Within DFT-r2SCAN, an iron-for-germanium substitution (FeGe) in rutile GeO2 is found to have a net atomic charge of Fe from Bader analysis, defect charge state +1 of 2.02 e, a net atomic charge of Fe from Bader analysis, defect charge state 0 of 1.87 e and a net atomic charge of Fe from Bader analysis, defect charge state -1 of 1.94 e.